Computed values

Ba2Sr3Pd (#71), -1.6% (001) biaxial strain
functional: PBEsol
remark: without LO-TO splitting
highest zone-center phonon frequency: 152 cm-1

ZrNb2Pd3Zn6 (#44)
functional: r2SCAN+rVV10
density of states within about 0.4 eV of the Fermi level: 0.350 states/eV per atom

Ba2Sc2P2C (#139)
functional: PBEsol
formation energy: -1.00 eV/atom

La2AlGa (#38)
functional: PBEsol
volume: 27.2 Å³/atom

Tl2SnPbTe3 (Cm)
functional: HSE06
volume: 36.6 Å³/atom

Ni2GaSi (#194)
functional: MACE-MPA-0 (machine-learned potential)
shear modulus (Hill average): 31.09 GPa
Young's modulus (Hill average): 87.33 GPa
elastic constant C11: 235.7 GPa
elastic constant C12: 101.9 GPa
elastic constant C13: 92.33 GPa
elastic constant C33: 338.4 GPa

In3BP2As2 (#38)
functional: r2SCAN
remark: without LO-TO splitting
highest zone-center phonon frequency: 542 cm-1

Sc2Mn3Sn (#12)
functional: r2SCAN+rVV10
net magnetic moment: 1.70 μB/atom

InAsO4 (#63)
functional: WC
elastic Debye temperature: 358.9 K

InRh2NiC (#123)
functional: PBEsol
elastic constant C33: 326.5 GPa
elastic constant C44: 42.62 GPa
Poisson's ratio (Hill average): 0.366
longitudinal speed of sound in a polycrystal: 5.615 km/s
transverse speed of sound in a polycrystal: 2.582 km/s
elastic Debye temperature: 371.2 K

PdZn3N (Pm-3m)
functional: r2SCAN
density: 7.941 g/cm³
mean distance to the nearest neighbour: 2.190 Å
lattice constant a: 4.045 Å
mean distance from the Zn site to its 2 nearest neighbours: 2.023 Å

Ta4AlW5 (#123), -0.5% (001) biaxial strain
functional: PBEsol
computed band gap: 0.00 eV